CuLu₃O₆(11̄0) in P1̄; r2SCAN+U; specific surface energy 1.02 J m⁻²
PdNi₂Se₂(100) in I4/mmm; r2SCAN; specific surface energy 0.80 J m⁻²
elpasolite BiNaCs₂Br₆(110); r2SCAN+rVV10 (remark: may be polar); specific surface energy 0.62 J m⁻²
ZnCu₂SiTe₂Se₂(111) in Fmm2; r2SCAN+rVV10; specific surface energy 0.52 J m⁻²
Al₃Zn(211) in Pm3̄m; r2SCAN; specific surface energy 0.96 J m⁻²
FeMnB(102̄) in C2/m; r2SCAN; specific surface energy 2.52 J m⁻²
Bi₄Ba₁₀O₃(001) in I4/mmm; r2SCAN; specific surface energy 0.29 J m⁻²
Cd₃Sr₄Si₅(112̄2) in P6₃/mmc; r2SCAN; specific surface energy 0.76 J m⁻²
Co₂B(101) in I4/mcm; r2SCAN; specific surface energy 2.79 J m⁻²
La2TiO5 in Pnma, (010) surface; r2SCAN+U+rVV10; specific surface energy 1.03 J m⁻²
wurtzite CdO(101̄0); r2SCAN; specific surface energy 0.90 J m⁻² [measured: CdO (Fm-3m): mean surface energy 0.5 J/m² (rough surface enthalpy from heat of dissolution of powder, heat of solution calorimetry)]
Pt₂ScSi(131) in Cmcm; r2SCAN+rVV10; specific surface energy 1.98 J m⁻²